{"compound": "Tl3(BH4)Br2", "space_group": "Imm2", "method": "G0W0@r2SCAN (with r2SCAN's spin-orbit coupling added)", "calculated smallest direct gap from G0W0 with spin-orbit coupling [eV]": 3.99, "calculated difference between the direct and fundamental band gaps (G0W0+SOC) [eV]": 0.02}
{"compound": "NiAlSi", "space_group": "P4/nmm", "method": "DFT-r2SCAN", "atomic volume [Å³/atom]": 13.8}